First-principles data

[HSE06+D3] YSeI in Pmmn, biaxial ε_∥ = -1%, (001) plane: distance from iodine to the furthest atom in its first coordination sphere = 3.021 angstrom, (001) out-of-plane strain = 1.355 %